Computed values

| Compound | System | Method | Remark | Average electron barrier of the two contacts, poled up minus poled down [eV] | [E(P↑) − E(P↓)]/A [J/m^2] |
|---|---|---|---|---|---|
| zero-bias MIM junction of FE Hf<sub>0.5</sub>Zr<sub>0.5</sub>O<sub>2</sub>(111) (Pca2_1) with Ru(0001) on both sides | 6 cation planes thick, ordered alloy, hcp Ru strained to fit the film, abrupt single-domain model, polarization counted from cubic fluorite, with Zr in place of all the outermost cations at its top interface | RPBE on r2SCAN+rVV10 geometries | not checked against measurements | 0.04 | -0.01 |
| ferroelectric o-phase (Pca21) Hf<sub>0.5</sub>Zr<sub>0.5</sub>O<sub>2</sub> (001) layer between two grounded Ti-terminated TiN (111) contacts | 8 cation planes thick, ordered alloy, rock-salt TiN strained to fit the film, single domain, polarization counted from cubic fluorite, with Al in place of all the outermost cations and 1/2 O removed for each outermost cation at its top interface | PBEsol on r2SCAN+rVV10 geometries | not checked against measurements; an interface reacted | -0.21 | -0.47 |